Simulation summary

HSE06 on r2SCAN geometries predicts that an O atom (neighbours Zn at 1.94 Å (which has 4 O), Zn at 1.95 Å (3 O), Zn at 2.00 Å (4 O), Zn at 2.09 Å (5 O); 3.69 Å from the defect) at an O vacancy holding one H (charge 0; as H on metal; the missing O was bonded to 5 Zn; nearest metals Zn at 2.0 Å, Zn at 2.2 Å, Zn at 2.2 Å, Zn at 2.4 Å and Zn at 2.5 Å) in Ga-Zn-O in the amorphous phase (Ga:Zn at. ratio 1:5) (remark: not checked against measurements; a learned potential made the glass; it may ionize in a larger cell; this form is never the stable one in HSE06) has an isotropic ¹⁷O hyperfine coupling of -72.6 MHz, a principal ¹⁷O hyperfine value (smallest in size) of -62.3 MHz, a principal ¹⁷O hyperfine value (middle in size) of -62.8 MHz and a principal ¹⁷O hyperfine value (largest in size) of -92.9 MHz.
r²SCAN predicts that an O atom (neighbours Ga at 1.85 Å (which has 4 O), Zn at 2.23 Å (5 O), In at 2.23 Å (3 O), In at 2.25 Å (5 O); 4.51 Å from the defect) at an O vacancy holding one H (charge 0; as H on metal; the missing O was bonded to 1 In and 3 Zn; nearest metals Zn at 1.9 Å, Zn at 2.1 Å, Zn at 2.3 Å, In at 2.5 Å and Ga at 3.7 Å) in a-InGaZnO4 model prepared by cooling at 270 K/ps (remark: not checked against measurements; a learned potential made the glass; the structure isn't a minimum in HSE06; this form is never the stable one in HSE06) has an isotropic ¹⁷O hyperfine coupling of -101 MHz, a principal ¹⁷O hyperfine value (smallest in size) of -87.0 MHz, a principal ¹⁷O hyperfine value (middle in size) of -87.0 MHz and a principal ¹⁷O hyperfine value (largest in size) of -130 MHz.